First-principles data

Formula & Symmetry & Functional & Shear modulus G [GPa] & Young's modulus [GPa] \\
\hline
PaNbO5 & Pnma & r2SCAN meta-GGA & 77 & 203 \\
monoclinic LiO & C2/m & r2SCAN meta-GGA & 24 & 64 \\
orthorhombic Sr$_{3}$Ca$_{6}$Sn$_{2}$GeS$_{12}$ & Pmm2 & r²SCAN+rVV10 & 34 & 86 \\
rhombohedral Zr$_{8}$Al$_{4}$C$_{11}$ & R-3m & r2SCAN meta-GGA & 156 & 376 \\
TiMoC2 & P63/mmc & r2SCAN meta-GGA & 222 & 538 \\
monoclinic ZrO & C2/m & r2SCAN meta-GGA & 86 & 221 \\
rhombohedral Rb$_{12}$WO$_{6}$ & R-3 & r2SCAN meta-GGA & 2 & 5 \\
monoclinic NaCaTiTaO$_{6}$ & Pc & r2SCAN meta-GGA & 95 & 237 \\